Relaxed structures from a DFT study of Hf(NMe2)4 adsorbed on fluorinated monoclinic ZrO2(001), with 7.5 bridging F per nm²

They can include metastable forms and reference structures, such as a clean host or a free molecule. Learned potentials proposed many of the starting structures, and made any amorphous part.

A slab (C8F16H24HfN4O56Zr32), relaxed in r2SCAN+rVV10 with the first 28 atoms held:
141
Lattice="10.2553 0 0 0 10.4642 0 0 0 34" pbc="T T F"
F 4.083 1.177 5
F 9.21 1.177 5.001
F 4.082 6.41 5.001
F 9.21 6.41 5
O 4.286 3.775 5.25
O 9.414 3.775 5.249
O 4.287 9.007 5.25
O 9.413 9.007 5.25
F 1.43 0.992 5.605
F 6.557 0.99 5.606
F 1.429 6.222 5.605
F 6.558 6.223 5.606
Zr 3.063 4.962 6.159
Zr 8.192 4.962 6.159
Zr 3.063 10.194 6.159
Zr 8.191 10.194 6.16
Zr 0.015 2.413 6.381
Zr 5.142 2.413 6.381
Zr 0.015 7.645 6.381
Zr 5.143 7.645 6.382
O 1.687 3.578 6.772
O 6.816 3.578 6.772
O 1.687 8.81 6.772
O 6.815 8.811 6.773
O 3.662 1.249 7.48
O 8.789 1.249 7.48
O 3.662 6.481 7.479
O 8.79 6.48 7.48
O 4.072 3.918 7.789
O 9.201 3.917 7.788
O 4.072 9.152 7.801
O 9.199 9.152 7.807
O 0.888 1.602 8.288
O 6.02 1.599 8.283
O 0.892 6.835 8.274
O 6.02 6.835 8.273
Zr 2.497 2.798 8.697
Zr 7.625 2.797 8.697
Zr 2.486 8.042 8.708
Zr 7.615 8.038 8.709
Zr 4.779 0.222 9.141
Zr 4.758 5.464 9.124
Zr 9.889 5.462 9.122
Zr 9.905 0.223 9.151
O 1.28 4.239 9.486
O 6.408 4.241 9.48
O 1.301 9.489 9.503
O 6.431 9.486 9.506
O 3.202 1.329 10.091
O 8.323 1.331 10.106
O 3.193 6.57 10.083
O 8.325 6.567 10.078
O 3.641 3.878 10.372
O 8.772 3.876 10.368
O 3.666 9.123 10.4
O 8.79 9.123 10.419
O 0.424 0.952 11.023
O 5.558 0.952 11.01
O 0.433 6.203 10.967
O 5.562 6.208 10.961
Zr 2.076 4.982 11.325
Zr 7.207 4.992 11.311
Zr 2.12 10.234 11.389
Zr 7.233 10.229 11.384
Zr 4.31 2.395 11.765
Zr 9.452 2.409 11.77
Zr 4.358 7.665 11.763
Zr 9.509 7.662 11.771
O 0.804 3.61 12.179
O 5.941 3.605 12.168
O 0.902 8.795 12.156
O 6.027 8.788 12.16
O 2.728 1.332 12.696
O 7.856 1.327 12.738
O 2.784 6.532 12.673
O 7.923 6.528 12.665
O 8.306 3.977 12.94
O 3.179 3.972 12.952
O 3.258 9.22 13.036
O 8.367 9.217 13.069
O 5.069 1.706 13.714
O 5.181 6.824 13.659
O 0.059 6.852 13.683
O 10.181 1.701 13.756
Zr 1.69 2.772 14.048
Zr 6.786 2.796 13.995
Zr 6.857 7.949 14.026
Zr 1.766 8.008 14.046
Zr 3.787 5.474 14.284
Zr 8.955 5.465 14.274
Zr 8.952 0.271 14.482
Zr 3.84 0.293 14.564
F 0.309 9.405 14.711
F 5.486 4.302 14.809
F 5.403 9.281 14.792
F 0.329 4.25 14.864
O 2.371 1.383 15.238
O 2.599 6.65 15.238
O 7.752 6.627 15.226
O 7.342 1.325 15.284
F 7.952 3.919 15.405
F 2.799 3.987 15.427
F 2.705 9.212 15.507
F 7.725 9.221 15.536
H 5.238 2.793 16.481
H 9.459 2.53 16.558
N 9.296 0.42 16.724
N 4.804 0.707 16.681
H 0.741 1.683 16.836
H 3.554 2.427 16.845
H 5.643 7.994 16.859
C 4.582 2.126 17.043
C 9.931 1.699 17.084
H 0.833 9.795 17.064
Hf 7.045 0.338 17.186
H 9.598 8.835 17.162
C 10.043 9.805 17.387
H 7.655 3.281 17.519
H 4.053 9.337 17.482
H 2.956 0.25 17.635
H 6.927 7.026 17.599
C 4.007 10.406 17.673
C 6.208 7.834 17.781
H 4.787 2.286 18.106
H 9.839 1.887 18.161
N 6.862 9.052 18.213
C 7.375 3.058 18.548
H 5.488 7.486 18.538
H 10.031 9.945 18.475
H 4.372 0.131 18.691
N 7.077 1.647 18.733
H 6.499 3.677 18.791
H 8.197 3.386 19.201
H 8.341 8 19.298
C 7.602 8.804 19.437
H 8.142 9.693 19.765
C 6.612 1.42 20.088
H 6.288 0.391 20.23
H 5.756 2.073 20.317
H 6.934 8.495 20.255
H 7.393 1.645 20.828

A slab (C8F16H24HfN4O56Zr32), relaxed in r2SCAN+rVV10 with the first 28 atoms held:
141
Lattice="10.2553 0 0 0 10.4642 0 0 0 34" pbc="T T F"
F 4.083 1.177 5
F 9.21 1.177 5.001
F 4.082 6.41 5.001
F 9.21 6.41 5
O 4.286 3.775 5.25
O 9.414 3.775 5.249
O 4.287 9.007 5.25
O 9.413 9.007 5.25
F 1.43 0.992 5.605
F 6.557 0.99 5.606
F 1.429 6.222 5.605
F 6.558 6.223 5.606
Zr 3.063 4.962 6.159
Zr 8.192 4.962 6.159
Zr 3.063 10.194 6.159
Zr 8.191 10.194 6.16
Zr 0.015 2.413 6.381
Zr 5.142 2.413 6.381
Zr 0.015 7.645 6.381
Zr 5.143 7.645 6.382
O 1.687 3.578 6.772
O 6.816 3.578 6.772
O 1.687 8.81 6.772
O 6.815 8.811 6.773
O 3.662 1.249 7.48
O 8.789 1.249 7.48
O 3.662 6.481 7.479
O 8.79 6.48 7.48
O 4.072 3.918 7.788
O 9.2 3.917 7.789
O 4.071 9.152 7.806
O 9.201 9.151 7.801
O 0.892 1.6 8.283
O 6.015 1.602 8.289
O 0.892 6.835 8.274
O 6.019 6.835 8.275
Zr 2.498 2.796 8.697
Zr 7.625 2.798 8.697
Zr 2.488 8.037 8.709
Zr 7.614 8.042 8.708
Zr 9.906 0.222 9.141
Zr 4.761 5.461 9.122
Zr 9.886 5.463 9.124
Zr 4.778 0.223 9.15
O 1.282 4.241 9.48
O 6.407 4.238 9.486
O 1.305 9.488 9.503
O 6.429 9.489 9.502
O 3.195 1.33 10.105
O 8.328 1.329 10.092
O 3.196 6.566 10.078
O 8.32 6.57 10.083
O 3.645 3.874 10.369
O 8.768 3.877 10.372
O 3.663 9.12 10.417
O 8.793 9.122 10.399
O 0.429 0.948 11.011
O 5.55 0.95 11.024
O 0.431 6.203 10.964
O 5.559 6.201 10.967
Zr 2.079 4.989 11.312
Zr 7.203 4.98 11.324
Zr 2.106 10.227 11.382
Zr 7.247 10.233 11.388
Zr 4.323 2.407 11.771
Zr 9.438 2.395 11.766
Zr 4.381 7.66 11.77
Zr 9.484 7.664 11.761
O 0.816 3.599 12.167
O 5.93 3.61 12.181
O 0.904 8.779 12.151
O 6.03 8.791 12.154
O 2.728 1.325 12.738
O 7.855 1.329 12.7
O 2.796 6.525 12.665
O 7.909 6.53 12.673
O 3.177 3.974 12.943
O 8.306 3.97 12.952
O 8.384 9.218 13.034
O 3.241 9.216 13.064
O 10.194 1.709 13.715
O 0.048 6.83 13.661
O 5.184 6.851 13.685
O 5.052 1.7 13.758
Zr 1.659 2.789 13.998
Zr 6.815 2.773 14.049
Zr 1.73 7.943 14.019
Zr 6.893 8.006 14.045
Zr 3.826 5.46 14.277
Zr 8.913 5.475 14.283
Zr 3.823 0.266 14.48
Zr 8.963 0.297 14.561
F 5.444 9.409 14.709
F 0.36 4.307 14.801
F 0.292 9.305 14.77
F 5.453 4.246 14.871
O 7.497 1.389 15.243
O 2.618 6.618 15.224
O 7.726 6.65 15.238
O 2.21 1.31 15.282
F 2.823 3.909 15.411
F 7.922 3.992 15.426
F 2.607 9.203 15.526
F 7.841 9.21 15.507
H 0.199 2.782 16.47
H 4.322 2.503 16.579
N 4.155 0.392 16.726
N 9.929 0.718 16.678
H 5.859 1.651 16.839
H 8.746 2.488 16.788
H 0.372 8.017 16.787
C 9.754 2.148 17.017
C 4.795 1.666 17.095
H 4.447 8.803 17.149
H 5.942 9.759 17.073
Hf 1.897 0.293 17.174
C 4.894 9.771 17.386
H 1.619 6.976 17.495
H 9.113 9.389 17.511
H 8.061 0.34 17.627
H 2.522 3.228 17.578
C 0.937 7.811 17.701
C 9.101 10.462 17.68
H 9.938 2.311 18.083
H 4.711 1.843 18.174
N 1.649 8.988 18.154
H 0.208 7.478 18.455
H 4.872 9.902 18.475
C 2.259 2.977 18.605
H 9.466 0.197 18.695
N 1.945 1.565 18.753
H 1.396 3.599 18.884
H 3.121 7.857 19.169
H 3.097 3.274 19.251
C 2.405 8.672 19.352
H 2.973 9.534 19.706
C 1.495 1.3 20.106
H 1.16 0.271 20.219
H 1.742 8.349 20.17
H 0.651 1.956 20.368
H 2.289 1.491 20.843

A slab (C8F16H24HfN4O56Zr32), relaxed in r2SCAN+rVV10 with the first 28 atoms held:
141
Lattice="10.2553 0 0 0 10.4642 0 0 0 34" pbc="T T F"
F 4.083 1.177 5
F 9.21 1.177 5.001
F 4.082 6.41 5.001
F 9.21 6.41 5
O 4.286 3.775 5.25
O 9.414 3.775 5.249
O 4.287 9.007 5.25
O 9.413 9.007 5.25
F 1.43 0.992 5.605
F 6.557 0.99 5.606
F 1.429 6.222 5.605
F 6.558 6.223 5.606
Zr 3.063 4.962 6.159
Zr 8.192 4.962 6.159
Zr 3.063 10.194 6.159
Zr 8.191 10.194 6.16
Zr 0.015 2.413 6.381
Zr 5.142 2.413 6.381
Zr 0.015 7.645 6.381
Zr 5.143 7.645 6.382
O 1.687 3.578 6.772
O 6.816 3.578 6.772
O 1.687 8.81 6.772
O 6.815 8.811 6.773
O 3.662 1.249 7.48
O 8.789 1.249 7.48
O 3.662 6.481 7.479
O 8.79 6.48 7.48
O 4.072 3.918 7.788
O 9.2 3.917 7.789
O 4.071 9.152 7.805
O 9.201 9.151 7.8
O 0.892 1.6 8.283
O 6.015 1.602 8.289
O 0.891 6.835 8.274
O 6.019 6.835 8.275
Zr 2.498 2.796 8.697
Zr 7.625 2.798 8.697
Zr 2.488 8.037 8.709
Zr 7.614 8.042 8.708
Zr 9.906 0.222 9.141
Zr 4.761 5.461 9.122
Zr 9.886 5.463 9.124
Zr 4.778 0.222 9.15
O 1.282 4.241 9.48
O 6.407 4.238 9.486
O 1.305 9.488 9.502
O 6.429 9.489 9.502
O 3.194 1.33 10.105
O 8.328 1.329 10.092
O 3.196 6.565 10.078
O 8.32 6.57 10.083
O 3.644 3.874 10.369
O 8.768 3.877 10.372
O 3.663 9.12 10.416
O 8.793 9.122 10.399
O 0.428 0.948 11.012
O 5.55 0.95 11.024
O 0.431 6.202 10.964
O 5.559 6.201 10.967
Zr 2.078 4.988 11.312
Zr 7.203 4.98 11.324
Zr 2.106 10.227 11.382
Zr 7.247 10.233 11.388
Zr 4.323 2.407 11.771
Zr 9.437 2.395 11.766
Zr 4.381 7.66 11.77
Zr 9.484 7.665 11.761
O 0.904 8.778 12.149
O 0.816 3.599 12.166
O 5.929 3.61 12.181
O 6.03 8.791 12.153
O 2.727 1.325 12.737
O 7.854 1.329 12.7
O 2.795 6.524 12.665
O 7.909 6.53 12.673
O 3.177 3.974 12.943
O 8.306 3.97 12.952
O 8.384 9.218 13.034
O 3.241 9.216 13.063
O 10.192 1.71 13.715
O 0.047 6.832 13.662
O 5.184 6.851 13.686
O 5.051 1.7 13.758
Zr 1.659 2.789 13.999
Zr 6.814 2.773 14.049
Zr 1.731 7.943 14.018
Zr 6.893 8.006 14.045
Zr 3.826 5.459 14.277
Zr 8.913 5.475 14.283
Zr 3.823 0.266 14.48
Zr 8.961 0.297 14.56
F 5.445 9.41 14.708
F 0.361 4.308 14.8
F 0.296 9.31 14.766
F 5.453 4.245 14.871
O 7.497 1.389 15.243
O 2.617 6.617 15.224
O 7.726 6.65 15.238
O 2.208 1.308 15.281
F 2.823 3.908 15.412
F 7.921 3.993 15.426
F 2.61 9.201 15.524
F 7.843 9.21 15.507
H 0.206 2.781 16.469
H 4.316 2.502 16.578
N 4.153 0.391 16.725
N 9.927 0.719 16.678
H 5.855 1.653 16.834
H 8.751 2.495 16.784
H 0.343 8.024 16.779
C 9.758 2.15 17.015
C 4.792 1.666 17.092
H 4.449 8.803 17.15
H 5.942 9.76 17.072
Hf 1.895 0.287 17.171
C 4.894 9.771 17.385
H 1.584 6.969 17.477
H 9.102 9.396 17.514
H 8.059 0.353 17.628
H 2.518 3.222 17.584
C 9.097 0.005 17.681
C 0.91 7.809 17.689
H 9.94 2.314 18.081
N 1.635 8.979 18.143
H 4.71 1.843 18.171
H 0.182 7.48 18.446
H 4.874 9.904 18.475
C 2.259 2.966 18.612
H 9.464 0.203 18.695
N 1.946 1.554 18.754
H 1.397 3.587 18.896
H 3.102 7.827 19.142
H 3.099 3.261 19.256
C 2.397 8.65 19.334
H 2.977 9.504 19.687
C 1.502 1.283 20.108
H 1.169 0.252 20.218
H 1.738 8.33 20.156
H 0.659 1.937 20.377
H 2.3 1.471 20.842

A slab (C8F16H24HfN4O56Zr32), relaxed in r2SCAN+rVV10 with the first 28 atoms held:
141
Lattice="10.2553 0 0 0 10.4642 0 0 0 34" pbc="T T F"
F 4.083 1.177 5
F 9.21 1.177 5.001
F 4.082 6.41 5.001
F 9.21 6.41 5
O 4.286 3.775 5.25
O 9.414 3.775 5.249
O 4.287 9.007 5.25
O 9.413 9.007 5.25
F 1.43 0.992 5.605
F 6.557 0.99 5.606
F 1.429 6.222 5.605
F 6.558 6.223 5.606
Zr 3.063 4.962 6.159
Zr 8.192 4.962 6.159
Zr 3.063 10.194 6.159
Zr 8.191 10.194 6.16
Zr 0.015 2.413 6.381
Zr 5.142 2.413 6.381
Zr 0.015 7.645 6.381
Zr 5.143 7.645 6.382
O 1.687 3.578 6.772
O 6.816 3.578 6.772
O 1.687 8.81 6.772
O 6.815 8.811 6.773
O 3.662 1.249 7.48
O 8.789 1.249 7.48
O 3.662 6.481 7.479
O 8.79 6.48 7.48
O 4.072 3.918 7.787
O 9.201 3.917 7.789
O 4.069 9.152 7.809
O 9.201 9.151 7.801
O 0.894 1.596 8.281
O 6.016 1.601 8.289
O 0.894 6.833 8.269
O 6.02 6.835 8.274
Zr 2.498 2.796 8.697
Zr 7.624 2.798 8.697
Zr 2.485 8.037 8.71
Zr 7.614 8.042 8.709
Zr 9.907 0.222 9.14
Zr 4.762 5.462 9.121
Zr 9.886 5.464 9.123
Zr 4.778 0.223 9.151
O 1.279 4.239 9.482
O 6.408 4.24 9.486
O 1.301 9.481 9.513
O 6.427 9.486 9.505
O 3.196 1.331 10.104
O 8.331 1.328 10.09
O 3.198 6.568 10.077
O 8.321 6.569 10.083
O 3.645 3.877 10.366
O 8.768 3.879 10.372
O 3.659 9.124 10.43
O 8.793 9.122 10.4
O 0.434 0.957 11.005
O 5.554 0.952 11.02
O 0.439 6.215 10.954
O 5.559 6.204 10.968
Zr 2.08 4.994 11.309
Zr 7.203 4.981 11.325
Zr 2.102 10.229 11.391
Zr 7.248 10.232 11.389
Zr 4.327 2.408 11.766
Zr 9.438 2.394 11.763
Zr 4.379 7.659 11.775
Zr 9.485 7.663 11.764
O 0.81 3.613 12.171
O 5.936 3.607 12.177
O 0.889 8.8 12.176
O 6.025 8.799 12.162
O 2.732 1.329 12.733
O 7.859 1.33 12.692
O 2.792 6.529 12.665
O 7.912 6.529 12.672
O 3.182 3.978 12.935
O 8.307 3.969 12.953
O 8.387 9.215 13.034
O 3.227 9.214 13.093
O 10.205 1.696 13.707
O 0.058 6.811 13.653
O 5.185 6.847 13.681
O 5.061 1.695 13.75
Zr 1.662 2.797 13.987
Zr 6.822 2.768 14.048
Zr 1.717 7.958 14.041
Zr 6.892 8.004 14.045
Zr 3.823 5.465 14.271
Zr 8.915 5.469 14.287
Zr 3.832 0.274 14.488
Zr 8.977 0.285 14.561
F 5.424 9.385 14.72
F 0.351 4.282 14.827
F 0.257 9.245 14.831
F 5.458 4.251 14.852
O 7.508 1.372 15.231
O 2.615 6.631 15.224
O 7.723 6.641 15.235
O 2.222 1.335 15.278
F 2.82 3.928 15.397
F 7.934 3.973 15.431
F 7.821 9.207 15.497
F 2.582 9.241 15.595
H 10.098 2.813 16.444
H 4.235 2.567 16.561
N 4.192 0.45 16.701
N 9.935 0.699 16.68
H 5.833 1.794 16.733
C 4.784 1.755 17.04
H 8.542 2.269 17.041
C 9.616 2.083 17.094
H 4.571 8.879 17.14
H 6.014 9.901 17.099
Hf 1.932 0.383 17.189
H 2.76 7.655 17.207
H 1.728 3.441 17.434
H 9.371 9.25 17.444
C 4.959 9.867 17.387
H 8.108 0.031 17.548
C 9.184 10.306 17.63
H 4.752 1.925 18.122
H 9.944 2.265 18.123
H 1.382 7.111 18.157
C 2.249 7.79 18.153
C 2.086 3.204 18.434
N 1.839 9.165 18.36
H 4.892 9.995 18.475
H 3.064 3.692 18.551
H 9.465 0.075 18.663
N 2.191 1.77 18.652
H 2.917 7.457 18.962
H 1.399 3.667 19.158
H 0.299 8.599 19.695
C 1.188 9.245 19.661
H 0.871 10.26 19.901
C 2.793 1.523 19.951
H 3.042 0.471 20.081
H 3.72 2.102 20.068
H 1.865 8.909 20.459
H 2.124 1.825 20.77

A slab (C8F16H24HfN4O56Zr32), relaxed in r2SCAN+rVV10 with the first 28 atoms held:
141
Lattice="10.2553 0 0 0 10.4642 0 0 0 34" pbc="T T F"
F 4.083 1.177 5
F 9.21 1.177 5.001
F 4.082 6.41 5.001
F 9.21 6.41 5
O 4.286 3.775 5.25
O 9.414 3.775 5.249
O 4.287 9.007 5.25
O 9.413 9.007 5.25
F 1.43 0.992 5.605
F 6.557 0.99 5.606
F 1.429 6.222 5.605
F 6.558 6.223 5.606
Zr 3.063 4.962 6.159
Zr 8.192 4.962 6.159
Zr 3.063 10.194 6.159
Zr 8.191 10.194 6.16
Zr 0.015 2.413 6.381
Zr 5.142 2.413 6.381
Zr 0.015 7.645 6.381
Zr 5.143 7.645 6.382
O 1.687 3.578 6.772
O 6.816 3.578 6.772
O 1.687 8.81 6.772
O 6.815 8.811 6.773
O 3.662 1.249 7.48
O 8.789 1.249 7.48
O 3.662 6.481 7.479
O 8.79 6.48 7.48
O 4.076 3.918 7.792
O 9.197 3.921 7.802
O 4.075 9.153 7.79
O 9.194 9.151 7.802
O 0.889 1.601 8.279
O 6.02 1.598 8.284
O 0.888 6.835 8.281
O 6.022 6.832 8.281
Zr 2.494 2.799 8.697
Zr 7.617 2.808 8.713
Zr 2.497 8.026 8.695
Zr 7.618 8.035 8.709
Zr 4.767 0.225 9.132
Zr 9.884 0.232 9.135
Zr 4.782 5.45 9.136
Zr 9.889 5.466 9.139
O 6.428 4.247 9.509
O 1.291 4.256 9.478
O 1.283 9.474 9.484
O 6.402 9.458 9.517
O 3.202 1.331 10.078
O 8.323 1.341 10.094
O 3.208 6.56 10.068
O 8.313 6.572 10.102
O 3.661 3.882 10.374
O 8.791 3.896 10.409
O 3.651 9.109 10.37
O 8.77 9.117 10.409
O 0.433 0.965 10.98
O 5.559 0.957 10.999
O 0.415 6.195 11.003
O 5.564 6.184 11.011
Zr 2.084 4.994 11.32
Zr 2.076 10.21 11.317
Zr 7.251 5.009 11.394
Zr 7.205 10.198 11.374
Zr 4.38 2.438 11.752
Zr 9.48 2.423 11.772
Zr 9.428 7.639 11.804
Zr 4.369 7.657 11.751
O 0.873 3.572 12.154
O 6.018 3.592 12.184
O 0.829 8.823 12.173
O 5.968 8.819 12.226
O 2.778 6.539 12.644
O 2.782 1.306 12.666
O 7.897 1.294 12.697
O 7.902 6.513 12.743
O 3.199 9.217 12.947
O 8.39 3.948 13.047
O 3.217 3.975 12.956
O 8.299 9.196 13.029
O 0.035 1.633 13.695
O 5.108 1.741 13.717
O 10.25 6.922 13.735
O 5.074 6.947 13.755
Zr 1.748 2.74 14.036
Zr 1.714 8.021 14.02
Zr 6.861 2.774 14.078
Zr 6.721 8.044 14.243
Zr 8.935 0.238 14.312
Zr 3.781 0.279 14.274
Zr 3.772 5.466 14.297
Zr 9.035 5.461 14.445
F 5.592 9.768 14.687
F 0.403 4.152 14.783
F 5.487 4.279 14.818
F 0.414 9.533 14.813
O 2.424 6.557 15.139
O 2.531 1.378 15.241
O 7.52 6.484 15.241
O 7.685 1.386 15.251
F 2.899 9.17 15.421
F 2.865 3.951 15.456
F 7.913 3.961 15.518
F 8.126 9.152 15.531
H 3.913 7.519 16.336
H 4.935 6.05 16.49
H 9.937 7.908 16.54
N 5.984 7.903 16.622
N 9.526 5.83 16.732
H 1.12 6.868 16.675
C 4.779 7.091 16.831
C 0.097 7.018 17.02
H 4.766 9.585 17.057
H 6.51 9.898 17.084
H 0.883 4.542 17.224
H 9.536 3.786 17.284
Hf 7.468 6.381 17.346
C 5.743 9.165 17.327
H 7.338 3.04 17.395
C 10.087 4.703 17.49
H 5.58 3.061 17.611
H 4.515 7.002 17.894
H 8.431 9.296 17.932
C 6.541 3.37 18.054
H 0.132 7.208 18.098
N 6.585 4.803 18.284
H 5.734 9.01 18.414
H 10.042 4.901 18.57
C 8.494 8.874 18.936
H 6.642 2.83 19.006
H 4.599 4.902 19.033
N 8.045 7.496 18.957
C 5.631 5.153 19.326
H 9.539 8.96 19.269
H 5.663 6.221 19.561
H 7.889 9.504 19.604
H 5.85 4.609 20.255
H 7.984 5.873 20.303
C 8.262 6.927 20.277
H 9.321 7.001 20.569
H 7.68 7.458 21.045
